H-decorated N_Si near the (001) Si–Si3N4 interface, 4.3 Å into the Si from interface 1 by HSE06 hybrid DFT (remark: one site in one model; not checked against measurements) -> binding energy Eb referenced to an isolated H atom, positive for a bound state, with the defect charge unchanged at +1 1.91 eV, H binding energy with respect to the isolated atom, Fermi energy at the valence-band edge of Si (positive if binding is favourable) 2.40 eV
near-interface V_Ga-H defect in an Al2O3/As-terminated In0.5Ga0.5As(001) stack, 5.4 Å into the In0.5Ga0.5As from interface 1, the upper As-terminated (001) face of In0.5Ga0.5As against Al2O3 by r2SCAN meta-GGA (remark: one site in one model; the defect moves or rebonds away from this site; includes a wider rearrangement of the stack; not checked against measurements) -> binding energy Eb referenced to an isolated H atom, positive for a bound state, with the defect charge unchanged at +2 2.44 eV, binding energy Eb referenced to an isolated H atom, positive for a bound state, with the defect charge unchanged at +1 2.01 eV, binding energy Eb referenced to an isolated H atom, positive for a bound state, with the defect charge unchanged at 0 2.62 eV
a Si vacancy with added H near the interface of HfO2 on Si(001), 3.1 Å into the Si from interface 1, the upper (001) face of Si against HfO2 by r2SCAN meta-GGA (remark: one site in one model; includes a wider rearrangement of the stack; its rebonding leaves an atom further out short of a bond; the passivant doesn't stay bonded at the defect; its depth differs with its charge; not checked against measurements) -> H binding energy with respect to the isolated atom, Fermi energy at the valence-band edge of Si (positive if binding is favourable) 3.04 eV
oxygen-vacancy–hydrogen complex near the interface of an amorphous SiO2 film on amorphous InGaZnO4, 3.1 Å into the amorphous InGaZnO4 from interface 2 by HISS (remark: one site in one model; a lower structure may be missing; the passivant doesn't stay bonded at the defect; an unsure charge correction; its depth differs with its charge; not checked against measurements) -> binding energy Eb referenced to an isolated H atom, positive for a bound state, for the Fermi level at the valence band maximum of amorphous InGaZnO4 5.62 eV, H binding energy with EF at midgap of a-InGaZnO4 (free-atom reference, positive = bound) 3.84 eV
an O vacancy with added H near the interface of amorphous ZrO2 on amorphous Al2O3, 0.9 Å into the amorphous Al2O3 from interface 1 by HISS (remark: one site in one model; includes a wider rearrangement of the stack; not checked against measurements) -> binding energy Eb referenced to an isolated H atom, positive for a bound state, with the defect charge unchanged at 0 2.73 eV, binding energy of H relative to a free H atom (positive if bound), Fermi level at the CBM of amorphous ZrO2 2.73 eV
oxygen-vacancy–hydrogen complex near the interface of an amorphous HfO2 film on amorphous Al2O3, 5.5 Å into the amorphous HfO2 from interface 1 by r2SCAN meta-GGA (remark: one site in one model; includes a wider rearrangement of the stack; not checked against measurements) -> binding energy Eb referenced to an isolated H atom, positive for a bound state, with the defect charge unchanged at +1 3.72 eV, binding energy of H relative to a free H atom (positive if bound), Fermi level at the CBM of amorphous HfO2 2.62 eV
substitutional N on an O site with added H near the amorphous Al2O3/amorphous InGaZnO4 interface, 2.7 Å into the amorphous Al2O3 from interface 1 by HSE06 hybrid DFT (remark: one site in one model; includes a wider rearrangement of the stack; an unsure charge correction; the passivant doesn't stay bonded at the defect; its depth differs with its charge; not checked against measurements) -> binding energy Eb referenced to an isolated H atom, positive for a bound state, with the defect charge unchanged at +5 3.90 eV, binding energy Eb referenced to an isolated H atom, positive for a bound state, for the Fermi level at the valence band maximum of amorphous InGaZnO4 5.01 eV, H binding energy with EF at midgap of a-InGaZnO4 (free-atom reference, positive = bound) 3.90 eV
H-decorated O vacancy near the Al2O3 interface on the Ga-terminated GaAs(001) surface, 0.1 Å into the amorphous Al2O3 from interface 1, the upper cation-terminated (001) face of GaAs against Al2O3 by HSE06 hybrid DFT (remark: one site in one model; not checked against measurements) -> binding energy Eb referenced to an isolated H atom, positive for a bound state, with the defect charge unchanged at -1 2.97 eV
P_Si–H near the SiO2-on-Si(001) interface, model 3, 0.3 Å into the Si from interface 1 by HISS (remark: one site in one model; not checked against measurements) -> binding energy Eb referenced to an isolated H atom, positive for a bound state, with the defect charge unchanged at +1 2.11 eV
oxygen-vacancy–hydrogen complex near the interface of an amorphous Al2O3 film on amorphous SiO2, 1.7 Å into the amorphous SiO2 from interface 1 by r2SCAN meta-GGA (remark: one site in one model; not checked against measurements) -> binding energy Eb referenced to an isolated H atom, positive for a bound state, with the defect charge unchanged at +1 4.18 eV, binding energy Eb referenced to an isolated H atom, positive for a bound state, with the defect charge unchanged at 0 0.74 eV, H binding energy with EF at midgap of a-Al2O3 (free-atom reference, positive = bound) 3.49 eV, binding energy of H relative to a free H atom (positive if bound), Fermi level at the CBM of amorphous Al2O3 2.04 eV
near-interface V_Si-H defect at SiO2 on the polar faces of 4H-SiC, 0.7 Å into the 4H-SiC from interface 1, the Si face, (0001), of 4H-SiC against SiO2 by HSE06 hybrid DFT (remark: one site in one model; the defect moves or rebonds away from this site; includes a wider rearrangement of the stack; a broken-symmetry spin state; not checked against measurements) -> binding energy Eb referenced to an isolated H atom, positive for a bound state, with the defect charge unchanged at +1 1.75 eV
oxygen-vacancy–hydrogen complex near the interface of an amorphous Al2O3 film on amorphous InGaZn4O7, 0.4 Å into the amorphous Al2O3 from interface 2 by r2SCAN meta-GGA (remark: one site in one model; the defect moves or rebonds away from this site; a lower state of another sort isn't counted; an unsure charge correction; a lower structure may be missing; the passivant doesn't stay bonded at the defect; includes a wider rearrangement of the stack; not checked against measurements) -> binding energy Eb referenced to an isolated H atom, positive for a bound state, for the Fermi level at the valence band maximum of amorphous InGaZn4O7 3.89 eV, H binding energy with EF at midgap of a-InGaZn4O7 (free-atom reference, positive = bound) 3.23 eV, binding energy of H relative to a free H atom (positive if bound), Fermi level at the CBM of amorphous InGaZn4O7 2.57 eV
As_Si associated with H near the HfO2/SiO2/Si0.75Ge0.25(001) interface, Si0.75Ge0.25 strained to Si, 3.1 Å into the Si0.75Ge0.25 from interface 1, the upper (001) face of Si0.75Ge0.25 against SiO2 by HSE06 hybrid DFT (remark: one site in one model; the passivant doesn't stay bonded at the defect; not checked against measurements) -> energy cost of removing the bound H as a free atom with the Fermi energy at the valence band edge Ev of Si0.75Ge0.25 1.02 eV, BE w.r.t. free H atom (positive = bound, midgap EF in Si0.75Ge0.25) 1.47 eV, hydrogen binding energy referenced to the isolated atom in the n-type limit (Fermi energy at the CBM of Si0.75Ge0.25, positive if favorable) 1.93 eV
O on N's site with added H near the interface of Si3N4 on the polar faces of Al0.25Ga0.75N, 4.1 Å into the Al0.25Ga0.75N from interface 1, the metal face, (0001), of Al0.25Ga0.75N against Si3N4 by HSE06 hybrid DFT (remark: one site in one model; the passivant doesn't stay bonded at the defect; its depth differs with its charge; not checked against measurements) -> energy cost of removing the bound H as a free atom with the Fermi energy at the valence band edge Ev of Al0.25Ga0.75N 2.79 eV, BE w.r.t. free H atom (positive = bound, midgap EF in Al0.25Ga0.75N) 0.93 eV
an O vacancy with added H near the interface of amorphous Al2O3 on monolayer MoS2, 1.5 Å into the amorphous Al2O3 from interface 1 by HISS (remark: one site in one model; includes a wider rearrangement of the stack; a lower structure may be missing; the passivant doesn't stay bonded at the defect; an unsure charge correction; its depth differs with its charge; not checked against measurements) -> energy released on binding a free H atom, Fermi level at the valence band maximum of monolayer MoS2 4.35 eV, binding energy (positive if bound) relative to a free H atom, Fermi level at mid-gap of monolayer MoS2 3.28 eV
(V_O + H) near the interface of amorphous SiO2 with overlying monoclinic HfO2(001), 1.5 Å into the monoclinic HfO2 from interface 1 by r2SCAN meta-GGA (remark: one site in one model; the defect moves or rebonds away from this site; its rebonding leaves an atom further out short of a bond; includes a wider rearrangement of the stack; not checked against measurements) -> binding energy (positive if bound) relative to a free H atom (Fermi level at the CBM of monoclinic HfO2) 2.94 eV